* hydroxylated anatase TiO2(001), with 4.7 terminal OH per nm², recoil ejection of OH from the surface, 5.724 eV center-of-mass recoil of OH along the outward normal, with its O atom 0.75 Å below the highest atom and 1 O-Ti bond to the substrate, cell area 1.28 nm², T = 0 K, one trajectory: r2SCAN molecular dynamics OH kinetic energy perpendicular to the surface at 6.93 fs 4.51 eV, OH kinetic energy perpendicular to the surface at 15.15 fs 2.82 eV, OH kinetic energy perpendicular to the surface at 24.15 fs 1.75 eV, OH kinetic energy perpendicular to the surface at 37.65 fs 0.97 eV, OH kinetic energy perpendicular to the surface at 54.15 fs 0.56 eV